compound  system  method  result
intermediate 2 of the aqueous Al(OH)2(H2O)-SbH2 + HF reaction (Al-Sb bond breaking, cluster model of AlSb)  3 further explicit waters, etchant at 1 mol/L, a path on which the metal first binds the new group; at this point: with the bond broken and a new group other than water on the metal  B3LYP-D4/C-PCM  Al–Sb_LG distance (LG: leaving group) 4.229 Å; new Al–F bond length 1.686 Å; angle between the newly formed bond and the leaving-group bond 90 deg
first intermediate species in the splitting of the Al–Sb linkage of Al(OH)2(H2O)–SbH2 (a molecular cluster model of AlSb) by HF attack in water  3 further explicit waters, etchant at 1 mol/L, a path on which the metal first binds the new group; at this point: with the bond whole and a new group other than water on the metal  B3LYP-D4/C-PCM  Al–Sb_LG distance (LG: leaving group) 2.659 Å; new Al–F bond length 1.711 Å; angle between the newly formed bond and the leaving-group bond 117 deg
Al(OH)2(H2O)-SbH2 dissolved in water  reactant, before attack at the bond written as a dash  B3LYP-D4/C-PCM  Al–Sb_LG distance (LG: leaving group) 2.670 Å
TS3 (Al(OH)2(H2O)-SbH2 + HCl, Al–Sb cleavage path, AlSb cluster model, aq.)  3 further explicit waters, etchant at 1 mol/L, its parts already together, a path on which the metal first binds the new group; at this point: H transfer  B3LYP-D4/C-PCM  Al–Sb_LG distance (LG: leaving group) 4.351 Å; magnitude of the imaginary frequency ν‡ 1229 cm^-1
first saddle point on the reaction path for Al–Sb bond rupture by HCl in water-solvated Al(OH)2(H2O)-SbH2 (cluster model for AlSb)  3 further explicit waters, etchant at 1 mol/L, its parts already together, a path on which the metal first binds the new group; at this point: Al-Cl forms  B3LYP-D4/C-PCM  Al–Sb_LG distance (LG: leaving group) 2.648 Å; magnitude of the imaginary frequency ν‡ 64 cm^-1; bond-forming Al–Cl distance 3.011 Å; ∠(incoming group···central atom–leaving group) 84 deg